First-principles data

According to PET-OMat-S (machine-learned potential), TiVO₄ (space group Cmmm) ((100) plane strained biaxially by +1.5%, remaining dimensions unchanged) has an energy relative to the unstrained structure of 8.303 meV/atom and an average in-plane stress (tensile positive) of 8.145 GPa.
At the LDA level, LaAl₆ (space group Pm3̄m) (remark: doubtful: differences from other cells or methods may come from unequal k-meshes, smearings or other settings) shows a near-Fermi-level density of states (DOS, window half-width ≈ 0.2 eV) of 0.532 states/eV per atom.
At the LDA level, B2 CuZn shows a near-Fermi-level density of states (DOS, window half-width ≈ 0.2 eV) of 0.238 states/eV per atom, a mean Fermi speed of 13.71 10⁵ m/s, an isotropic shear modulus μ (Hill approximation) of 38.27 GPa, a Young's modulus (Voigt–Reuss–Hill average) of 105.9 GPa, an elastic stiffness c11 of 157.8 GPa and an elastic stiffness c12 of 147.5 GPa. In the lab, CuZn (Pm-3m) shows a shear modulus of 36.9 GPa (298 K, Hill average of single-crystal elastic constants, ultrasonic), a C11 of 129 GPa and a C12 of 109.7 GPa (bcc, single crystal, ordered). In the lab, CuZn (bcc) shows a Young's modulus of 98.067 GPa (polycrystal).
According to PBE+D3(BJ), SnGeSe4 (space group P-3m1) has a mean atomic volume of 23.4 Å³ per atom.